First-principles data

Formula & System & Functional & Remark & Shortest adsorbate-to-substrate Si–Ru bond distance [angstrom] & Shortest adsorbate-to-substrate H–Ru bond distance [angstrom] & Longest Si-H bond length in the adsorbate [angstrom] & Length of the longest Si-Si bond within the adsorbed species [angstrom] \\
\hline
SiH3SiH2SiH2 adsorbed on Ru/Si-terminated CsCl-type RuSi(110) precovered with 2.1 tmm per nm² & 0.97 nm² cell, tmm: trimethylenemethane & rev-vdW-DF2 & the surface itself rearranges; an adsorbate has partly split & 2.36 & 1.72 & 1.69 & 2.89 \\